Within r2SCAN meta-GGA, a neutral missing O atom (next to 2 Hf and 1 V) in Hf₂TiVO₈ [P1] (36-atom cell, from the pure elements) (remark: doubtful) is found to have an energy of formation of 5.81 eV.

S substituting for B (9-fold site) in NbRuB [P-62m] (16.7% S) was studied in DFT-LDA, where its average DOS within approximately ±0.4 eV of the Fermi level equals 0.569 states/eV per atom.